2H-copper gallium oxide (P6_3/mmc), (0001) plane strained biaxially by +1.6%, remaining dimensions unchanged; AM05; strain energy per atom: 5.409 meV per atom; average in-plane stress (tensile positive): 4.633 GPa
CuKMoN2 (P-4m2), under uniaxial strain of -1% in the [100] direction; SevenNet-l3i5 (machine-learned potential); strain energy per atom: 0.216 meV per atom; stress along the uniaxial loading direction (positive for tension): -0.405 GPa
PbSi5Sn2 (Pm), (001) plane strained biaxially by +3.6%, remaining dimensions unchanged; SevenNet-0 (machine-learned potential); strain energy per atom: 24.95 meV per atom; average in-plane stress (tensile positive): 3.886 GPa
Ge2N2O (Cmc2_1), -2% equibiaxial strain in (010); PET-OMat-S (machine-learned potential); strain energy per atom: 7.494 meV per atom; average in-plane stress (tensile positive): -4.254 GPa
CdCl2 (R-3m), -0.75% biaxial strain in the (0001) plane; rev-vdW-DF2; strain energy per atom: 0.823 meV per atom; average in-plane stress (tensile positive): -0.500 GPa
AlCaLaO4 (I4mm), +1% equibiaxial strain in (110); MACE-MPA-0 (machine-learned potential); strain energy per atom: 2.434 meV per atom; average in-plane stress (tensile positive): 3.113 GPa
HfO2 (P42/nmc), -3% biaxial strain in the (001) plane, other dimensions held; DFT-PBEsol (remark: doubtful); strain energy per atom: 43.10 meV per atom
C5GeSi4 (I-4m2), +2.4% equibiaxial strain in (001); DFT (LDA); strain energy per atom: 15.29 meV per atom; average in-plane stress (tensile positive): 9.475 GPa